First-principles data

compound, space group, system, functional, cell parameter a [angstrom], length of lattice vector c [angstrom], mean dopant–neighbour distance over the 6 closest atoms [angstrom], volumetric strain based on volume per atom [%]
Ti2Mo2CN3, P3m1, "Sn replacing Ti (Sn_Ti) (next to 3 C and 3 N), 1 in 8", r2SCAN, 2.912, 11.07, 2.228, 1.736